Computed values

VNi5 (space group Cmmm)
functional: PBEsol+SOC
density of electronic states g(E) within roughly 0.2 eV on either side of the Fermi level: 1.075 states/eV per atom

Rb₂Ra₂SO₂ (space group C2/m)
functional: DFT-PBEsol
E_form: -1.68 eV/atom

K₂AcSbSe₄ (space group P2/m)
functional: DFT-PBEsol
directional harmonic mean hole mass ⟨1/mh*⟩⁻¹: 0.839 m0
polycrystalline shear modulus in the Voigt-Reuss-Hill approximation: 19.17 GPa
VRH-averaged elastic modulus E: 48.41 GPa
Voigt-Reuss-Hill Poisson ratio ν_VRH: 0.263
longitudinal wave velocity of the polycrystalline aggregate: 3.468 km/s

molybdenum monophosphide (space group P-6m2), +1.6% uniaxial deformation along [1-100]
functional: DFT-PBEsol
density of electronic states g(E) within roughly 0.2 eV on either side of the Fermi level: 0.403 states/eV per atom
mean carrier speed at the Fermi energy: 6.073 10⁵ m/s
E_strain: 3.064 meV atom⁻¹
σ (uniaxial, tension positive): 4.486 GPa